* amorphous InGaZnO4 (cooled at 270 K/ps), Zn atom (bonded to 4 O and 1 H; to 4 O without the defect; 1.72 Å from the defect) at an O vacancy holding two H (charge +2; as one H on metal and a hydroxyl; the missing O was bonded to 3 Zn; nearest metals Zn at 1.8 Å, Zn at 2.2 Å, Zn at 2.5 Å, Zn at 3.2 Å and In at 3.7 Å): HSE06 on r²SCAN geometries (remark: such values missed their lab check; a learned potential made the glass) quadrupole coupling C_Q of ⁶⁷Zn 13.0 MHz